Calculations on the (100) surface of Co₃B in Pnma (Co termination above B) with DFT-r2SCAN yield a magnetization integrated within the sphere around each topmost Co atom of 1.89 Bohr magnetons.

Calculations on the (010) surface of MnAlTeO6 in C2/c (ending in Al over 2 O and TeO2) with r²SCAN+U yield a magnetization integrated within the sphere around each topmost Mn atom of 3.32 Bohr magnetons.

Calculations on the (100) surface of Ba₂VO₄ in I4/mmm (Ba₂VO₄ termination above Ba₂VO₄) with r²SCAN+U yield a magnetization integrated within the sphere around each topmost V atom of 0.74 Bohr magnetons.

With DFT-r2SCAN, we obtain for the (001) surface of Yb2Cr2C3 in C2/m (ending in Yb over C) a magnetization integrated within the sphere around each topmost Cr atom of 0.54 Bohr magnetons.

Calculations on the (111) surface of full-Heusler Pd₂MnSn (a half-occupied layer of Mn termination above Pd) with DFT-r2SCAN yield a magnetization integrated within the sphere around each topmost Mn atom of 4.27 Bohr magnetons.

Calculations on the (112) surface of Mn₂Au₅ in C2/m (Mn₂Au₅ termination above Mn₂Au₅) with DFT-r2SCAN yield a magnetization integrated within the sphere around each topmost Mn atom of 4.41 Bohr magnetons.

With DFT-r2SCAN, we obtain for the (110) surface of Ba3SrIr2O9 in C2/c (ending in half a plane of Ba2Sr2 over O) a magnetization integrated within the sphere around each topmost Ir atom of 0.40 Bohr magnetons.

With DFT-r2SCAN, we obtain for the (001) surface of CrNiP in Pnma (ending in Cr over P) a magnetization integrated within the sphere around each topmost Cr atom of 3.34 Bohr magnetons.